Simulation summary

crystal  symmetry  system  functional  remark  specific surface energy [J/m^2]  expt.
BiAgSTe(100)  #129  7.0 Å film  LDA  doubtful: it includes the strain energy of another functional's geometry  0.39  -
Cu₂AgAu(110)  #47  8.8 Å film  EAM (force field)  -  1.19  -
Pt₃Fe₂(100)  #43  4.6 Å film  HSEsol  doubtful: it includes the strain energy of another functional's geometry  1.80  -
In₄Ni₃(001)  #12  9.8 Å film  MACE-MPA-0 (machine-learned potential)  -  0.88  -
Ga₂Ni₂Sr(100)  #129  6.3 Å film  SevenNet-l3i5 (machine-learned potential)  -  0.69  -
AlAu₂Ba₆(100)  #69  8.5 Å film  PET-OMAD-S (machine-learned potential)  -  0.33  -
Cd2SeTe  Pmc21  (110) surface, 11.5 Å film  r2SCAN+rVV10  doubtful: it includes the strain energy of another functional's geometry  0.37  -
Au₂BaP₄(100)  #70  6.5 Å film  PBEsol  -  0.98  -
Pd₂PtGe₄(11-20)  #166  9.8 Å film  SevenNet-l3i5 (machine-learned potential)  -  0.66  -
Pd₅V₂(001)  #15  10.5 Å film  r²SCAN  -  1.86  -
Mo₂N(100)  #59  4.3 Å film  SevenNet-l3i5 (machine-learned potential)  -  1.98  -
Al₃Co₂RhHf₃(10-10)  #189  11.9 Å film  PBEsol  -  2.37  -
Al₃BP₃As(100)  #25  9.2 Å film  r²SCAN  -  0.89  -
Lu₂Si₂O₇(010)  #14  5.3 Å film  r²SCAN  -  1.28  -
ordered Ga₀.₅Al₀.₅N(010)  #8  4.7 Å film  SevenNet-l3i5 (machine-learned potential)  -  1.97  -
In₂CuSe₃Cl(010)  #8  8.2 Å film  LDA  doubtful: it includes the strain energy of another functional's geometry  0.59  -
V(11-20)  #229  10.7 Å film  r²SCAN  -  2.63  V (bcc, Im-3m): mean surface energy = 2.5 J/m²
Mo₃Ti₄(10-11)  #166  11.3 Å film  vdW-DF3-opt1  doubtful: it includes the strain energy of another functional's geometry  2.44  -
ZrMnSrN₃(001)  #11  14.6 Å film  PBEsol  -  1.45  -
CoHfSi₃(100)  #65  5.7 Å film  r²SCAN  -  1.97  -
GaEu(001)  #12  15.7 Å film  PET-OMat-S (machine-learned potential)  -  0.51  -
AgCaGe₂(010)  #11  6.4 Å film  PBEsol  -  0.80  -
In3Ga2As5  C2  (100) surface, 14.0 Å film  PBEsol  -  0.89  -
MnCo3B2  Fmm2  (110) surface, 3.6 Å film  r²SCAN  -  2.45  -
KFrI₂(10-10)  #166  12.0 Å film  HISS  doubtful: it includes the strain energy of another functional's geometry  0.20  -
Sn₄Pd(101)  #125  8.5 Å film  rev-vdW-DF2  doubtful: it includes the strain energy of another functional's geometry  0.62  -
Ta8Au  I4/mmm  (110) surface, 20.4 Å film  rMS-RPBEl  doubtful: it includes the strain energy of another functional's geometry  2.90  -
AlWTa₂(110)  #123  7.0 Å film  PET-MAD-S 1.6 (machine-learned potential)  -  2.52  -
Bi₂Te₂Se(010)  #11  6.5 Å film  LDA  doubtful: it includes the strain energy of another functional's geometry  0.49  -
Ta3Nb2W5  P2/m  (110) surface, 7.1 Å film  MACE-MPA-0 (machine-learned potential)  -  3.08  -
InCdSbSe(11-20)  #160  11.2 Å film  HSE06  -  0.33  -
TiRb₂Cl₄Br₂(100)  #139  3.6 Å film  HSE06  -  0.09  -